formula & symmetry & case & theory & result \\
\hline
Li2SbNbO6 & R-3 & +2% strain applied along the [11-20] axis & PBEsol & energy relative to the unstrained cell 2.814 meV/atom; uniaxial stress, positive in tension 4.322 GPa \\
W4Mo2Ir3Ag3 & Pm & -3% equibiaxial strain in (001) & PET-OMAD-S (machine-learned potential) & energy relative to the unstrained cell 37.86 meV/atom; mean in-plane stress, positive in tension -12.65 GPa \\
Al2NP & R3m & +0.75% biaxial strain in the (0001) plane & PBE & energy relative to the unstrained cell 1.194 meV/atom; mean in-plane stress, positive in tension 1.698 GPa \\
cubic BaTiO3 & - & (111) in-plane biaxial strain of +2%, no out-of-plane cell relaxation & MACE-MPA-0+D3(BJ) (machine-learned potential) & energy relative to the unstrained cell 13.47 meV/atom; mean in-plane stress, positive in tension 7.972 GPa \\
HfTi2 & C2/m & +2.4% uniaxial strain along [001], other dimensions held & PET-OMat-S (machine-learned potential) & energy relative to the unstrained cell 5.332 meV/atom; uniaxial stress, positive in tension 3.670 GPa \\
Mg2CdHg3O6 & R3 & +2% equibiaxial strain in (0001) & PBEsol & energy relative to the unstrained cell 3.504 meV/atom; mean in-plane stress, positive in tension 1.823 GPa \\
InGa2As2Sb & P3m1 & +1.2% strain applied along the [1-100] axis & PBE+D3(BJ) & energy relative to the unstrained cell 0.901 meV/atom; uniaxial stress, positive in tension 0.875 GPa \\
Ba2CdB6O12 & R-3 & [1-100], [0001] shear strain component = +3% & PBE & energy relative to the unstrained cell 0.381 meV/atom; shear stress 0.322 GPa \\